Calculated properties

Mo2SeTe3 (P3m1), Mo-site Bi (next to 6 Te), biaxial ε∥ = -2.25% on (0001), doping level 1/8 | LDA (remark: doubtful) | total spin moment ms of the cell: 0.139 μB | largest local spin magnetic moment μ_spin: 0.029 μB
Ni2GeO4 (Fd-3m), Ga substituting for Ge, 1 in 4 | BLYP | total spin moment ms of the cell: 15 μB | largest local spin magnetic moment μ_spin: 1.506 μB
calcite-type InBO3 (R-3c), neutral In vacancy, 40-atom cell | mBJ | total spin moment ms of the cell: 3 μB | largest local spin magnetic moment μ_spin: 0.395 μB
Al3GaZn2O8 (R-3m), neutral Zn vacancy, cell size N_atoms = 28 | PW91 | total spin moment ms of the cell: 2 μB | largest local spin magnetic moment μ_spin: 0.392 μB
ZnCd3SeTe3 (R3m), Te-site Sb (next to 1 Cd and 3 Zn), substituted fraction x = 1/12 | r2SCAN (remark: doubtful: the moment doesn't fit the electron count, so bands are partly filled on this k-mesh) | total spin moment ms of the cell: 0.562 μB | largest local spin magnetic moment μ_spin: 0.095 μB
Ge2Si3 (Cm), neutral Ge vacancy (next to 4 Si), cell size N_atoms = 30 | PBE (remark: doubtful) | total spin moment ms of the cell: 0.441 μB | largest local spin magnetic moment μ_spin: 0.070 μB
Y2MgTe4 (P-6m2), neutral Y on the Mg site, cell size N_atoms = 28 | PBE (remark: doubtful) | total spin moment ms of the cell: 0.981 μB
BaSrTiSnO6 (I-4), Sb substituting for Ti, 1 in 4 | PW91 (remark: doubtful: the moment doesn't fit the electron count, so bands are partly filled on this k-mesh) | total spin moment ms of the cell: 0.765 μB | largest local spin magnetic moment μ_spin: 0.151 μB
BiTeI (bismuth telluride iodide) (P3m1), neutral Bi vacancy, cell size N_atoms = 27 | PBE+D3(BJ) (remark: doubtful: the moment doesn't fit the electron count, so bands are partly filled on this k-mesh) | total spin moment ms of the cell: 2.018 μB | largest local spin magnetic moment μ_spin: 0.292 μB
WMoSe4 (P-1), Bi substituting for Mo, 1 in 4 | PBE+rVV10L (remark: doubtful) | total spin moment ms of the cell: 0.001 μB | largest local spin magnetic moment μ_spin: 0.000 μB
Si5GeN8 (I-4), In substituting for Si (site 2 of 2), 20% In | mBJ | total spin moment ms of the cell: 1 μB | largest local spin magnetic moment μ_spin: 0.151 μB
AlGa2ScN4 (P3m1), neutral Ga vacancy (site 1 of 2), cell size N_atoms = 32 | PBE (remark: doubtful) | total spin moment ms of the cell: 3.001 μB
MnSbSe2I (C2/m), neutral Mn vacancy (next to 4 I and 2 Se), cell size N_atoms = 30 | r2SCAN | total spin moment ms of the cell: 23 μB | largest local spin magnetic moment μ_spin: 4.371 μB
InGa4Sb5 (Cm), neutral Ga vacancy (site 1 of 4), 30-atom cell | PBE (remark: doubtful: the moment doesn't fit the electron count, so bands are partly filled on this k-mesh) | total spin moment ms of the cell: 0.722 μB | largest local spin magnetic moment μ_spin: 0.066 μB
In4PAsSb2 (R3m), neutral P vacancy, cell size N_atoms = 32 | r2SCAN (remark: doubtful) | total spin moment ms of the cell: 0.020 μB | largest local spin magnetic moment μ_spin: 0.002 μB
HfSSe (P3m1), S-site Br, substituted fraction x = 1/9 | PBE+D3(BJ) (remark: doubtful) | total spin moment ms of the cell: 0.020 μB | largest local spin magnetic moment μ_spin: 0.001 μB